{"compound": "the reaction Mo(C6H6)2* + O* → Mo(cyclo[CCHCHCHCHCH])(C6H6)* + OH* on Mo(110) precovered with 9.1 O per nm²", "system": "1.75 nm² cell", "method": "rev-vdW-DF2", "remark": "this method missed its lab check on clean surfaces' barriers; the barrier may be far too high, as the path may not begin at the reactant's lowest pose", "activation energy Ea (reference: reactants adsorbed separately) [eV]": 1.80}
{"compound": "reaction cymene* + O* → cyclo[C(C(CH3)2)CHCHC(CH3)CHCH]* + OH* on Ru(10-11)", "system": "cymene: p-cymene", "method": "r2SCAN+rVV10//rev-vdW-DF2", "remark": "the same calculation in rev-vdW-DF2 missed its lab check; the barrier may be too low, as DFT didn't follow the whole path", "activation energy Ea (reference: reactants adsorbed separately) [eV]": 1.38}
{"compound": "the reaction Rh(cod)(Cp)* + O* → Rh(cod)* + cyclo[CH(O)CHCHCHCH]* on Rh(111) precovered with 5.1 O per nm²", "system": "1.57 nm² cell, cod: 1,5-cyclooctadiene", "method": "optB88-vdW//rev-vdW-DF2", "remark": "the same calculation in rev-vdW-DF2 missed its lab check on clean surfaces' barriers; the path may rise further; only an estimate, as no saddle converged", "activation energy Ea (reference: reactants adsorbed separately) [eV]": 1.19}